Calculated properties

LDA run on In2GaP2Bi (space group #156) finished: density of states within about 0.2 eV of the Fermi level = 0.033 states/eV per atom
PBEsol run on CdGa2GeN4 (space group #82), (001) plane strained biaxially by -1.5% finished: lattice constant a = 4.523 Å, lattice constant c = 9.394 Å, density = 6.577 g/cm³, mean distance to the nearest neighbour = 1.934 Å, shortest distance from Ge to its first shell of neighbours = 1.878 Å, longest distance from Ge to its first shell of neighbours = 1.878 Å
r²SCAN+rVV10 run on Bi2As4SeTe8 (space group #8), lattice parameters set to Bi2Sb4SeTe8 values (remark: doubtful) finished: electron effective mass = 0.14 electron masses
PBE run on Al8PAs6Sb (space group #25) (remark: doubtful) finished: hole mass (harmonic mean over directions) = 0.422 m_e
SevenNet-0 (machine-learned potential) run on Nb4Co7Cu (space group #10) finished: shear modulus (Hill average) = 53.09 GPa, Young's modulus (Hill average) = 146.4 GPa
r2SCAN run on Mo3Al8 (space group C2/m), -1% uniaxial strain along [010] finished: longest distance from Mo to its first shell of neighbours = 2.995 Å, mean transverse strain = 0.300 %
PBE run on CuBiO2 (space group #166) finished: volume = 13.6 Å³ per atom
r2SCAN run on Pt3Au (space group Pm-3m) finished: density of states within about 0.2 eV of the Fermi level = 0.969 states/eV per atom, mean Fermi velocity = 4.254 10⁵ m/s, shear modulus (Hill average) = 53.00 GPa, Young's modulus (Hill average) = 147.8 GPa, elastic constant C11 = 282.6 GPa, elastic constant C12 = 210.6 GPa
PBE+D3(BJ) run on VWSSe3 (space group P3m1), +3% biaxial strain in the (0001) plane finished: volume = 19.8 Å³ per atom
PBEsol run on Cu3SbS4 (space group #217) finished: density of states within about 0.2 eV of the Fermi level = 0.277 states/eV per atom
LDA run on TiMoN2 (space group #194), (0001) plane strained biaxially by +1% finished: lattice constant a = 2.846 Å, lattice constant c = 10.94 Å, density = 7.439 g/cm³, mean distance to the nearest neighbour = 2.133 Å, shortest distance from Ti to its first shell of neighbours = 2.147 Å, longest distance from Ti to its first shell of neighbours = 2.147 Å
GW (G0W0@PBEsol) run on rhombohedral WS2 finished: theoretical band gap = 1.28 eV; vs experiment: optical gap = 2.07 eV (3R)